## interstitially incorporated W in amorphous GeSe, charge state q = 0, arithmetic mean over cells
r2SCAN+rVV10 on r2SCAN geometries results
remark: not checked against measurements; a learned potential made the glass; a saddle is unconfirmed; a lower path may be missing
diffusion barrier for 10 Å of travel starting at the global-minimum site: 3.26 eV

## gas-phase dissociative electron attachment e⁻ + MoOCl(NEtMe) → MoCl(NEtMe)⁻ + O
CCSD(T)//ωB97X-D3(BJ) results
remark: not checked against measurements; a large triples correction; a ground state's spin is unsure
0 K thermochemical threshold energy: 5.56 eV

## ferroelectric lithium niobate, Bi substituting for Li, μi = μi(pure element) for every species
rev-vdW-DF2 with HSE06 band edges results
remark: not checked against measurements
defect formation energy at mid-gap: 2.30 eV
equilibrium charge state for a mid-gap Fermi level: 2 e

## Pt impurity at the Sigma 11 (113) symmetric tilt boundary about [1-10] in fcc Cu, 0.85 nm² per solute atom
r2SCAN results
remark: only its sign was checked against measurements
solute-induced change in the work of separation per solute atom in the Rice-Wang model, solute staying where cleavage leaves it (negative = embrittling): 0.31 eV
change in ideal work of separation per area, solute remaining where cleavage leaves it: 0.06 J m⁻²

## Al(CH₃)₃* ⟶ Al(CH₃)₂* + CH₃* on Al/Sc-terminated Al₃Sc(111) with a N(CH₃)₂ areal density of 4.3 per nm², simulation cell of 1.16 nm² in the surface plane
r2SCAN+rVV10//rev-vdW-DF2 results
remark: this method puts whole depositions too far uphill; the surface itself rearranges
ΔE_rxn (species adsorbed separately): -0.13 eV

## Sc-doped GaAs (F-43m, 3.4×10²⁰ cm⁻³, 1.56% of Ga sites substituted), neutral dopants on a regular lattice, r2SCAN cell of the dopant-free crystal, SOC off
LAK on r2SCAN geometries results
remark: the same calculation in HSE06 missed its lab check
calculated dopant-induced band-gap change ΔEg between host-derived band edges: 0.055 eV

## Si nitride Si-N bond cleavage by OH⁻ (SiF₃-N(SiH₃)₂ cluster, aqueous phase), 2 additional explicit H₂O, etchant at 1 mol L⁻¹, associative reaction path
PBE0-D3(BJ)/SMD//B3LYP-D4 results
remark: this method missed its lab check; ωB97M-V's Si-N barriers are far below those from measured etch rates
maximum Gibbs energy rise from the reactants or any minimum to a later transition state at 25 °C: 70.9 kJ/mol
log10 of the reaction rate per bond in 1/s from the Eyring equation at 25 °C with 1 M etchant: 0.4

## In-Ga-Zn oxide (amorphous, 3:1:1 metal atomic ratio), O atom (bonded to 3 In and 1 Ga; 2.68 Å from the defect) at an O vacancy holding two H (charge 0; as two H on metals; the missing O was bonded to 4 In; nearest metals In at 2.1 Å, In at 2.2 Å, In at 2.4 Å, In at 2.6 Å and In at 3.8 Å)
r2SCAN results
remark: not checked against measurements; a learned potential made the glass; the structure isn't a minimum in HSE06; with the core hole its sign may differ
initial-state O 1s core-level binding energy shift relative to the O average in the defect-free film: 0.66 eV
O 1s binding energy shift in the initial-state approximation, relative to the same atom without the defect: 0.21 eV

## 4H-silicon carbide, vacancy on the Si sublattice paired with N substituting for C, hk configuration, C(h) and Si(k) sites, total magnetic moment 1 μ_B for q = 0 and 2 μ_B for q = -1
DD-r2SCAN results
remark: may be a broken-symmetry spin state; such values missed their lab check
E_rel (q = 0, from the q = -1 geometry): 0.30 eV
SHR in charge state 0, from the geometry of charge state -1: 4.3
effective phonon energy ħΩ in charge state 0, along the 0/-1 configuration coordinate: 59 meV
E_rel (q = -1, from the q = 0 geometry): 0.28 eV
SHR in charge state -1, from the geometry of charge state 0: 4.1
effective phonon energy ħΩ in charge state -1, along the 0/-1 configuration coordinate: 56 meV

## wurtzite gallium nitride, In substituting for Ga, neutral charge state
PBEsol (partly with r2SCAN force constants) + T-matrix results
remark: not checked against measurements
lowest-lying phonon scattering resonance frequency, phase-shift derived, sharp or broad: 3.7 THz

## OH-terminated amorphous InGaZnO₄ (6.9 OH nm⁻²), band of the Mo-O stretch of O bonded to Ga and Mo (mixed with the Ga-O stretch of O bonded to Ga and Mo; one mode per cell) at the reacting site after the step O-H* + MoO2Cl2 → O-MoO2Cl* + HCl, lateral cell size 1.2 nm²
PBEsol results
remark: one small patch, and a learned potential made the glass; the product may have lower forms
mean bond distance of the stretching bonds: 1.831 Å

## the gas-phase dissociative ionization e⁻ + LaCl2(NHtBu) → LaCl(NHtBu)⁺ + Cl + 2 e⁻
ωB97M-V//ωB97X-D3(BJ) results
remark: not checked against measurements
0 K thermochemical threshold energy: 10.43 eV